Calculated properties

a-InGaZnO4 model prepared by cooling at 270 K/ps, H atom (of a hydroxyl; nearest O at 0.983 and 1.66 Å; its O has Zn at 1.86 Å (which has 3 O), Zn at 1.96 Å (5 O)) at interstitial H (charge +1; as a hydroxyl; nearest metals Zn at 2.3 Å, Zn at 2.4 Å, Ga at 2.5 Å, Ga at 2.8 Å and In at 3.2 Å) by LAK on r²SCAN geometries (remark: such values missed their lab check, which had only other elements; a learned potential made the glass) → ²H NMR quadrupolar coupling parameter C_Q 0.229 MHz, EFG tensor asymmetry 0.11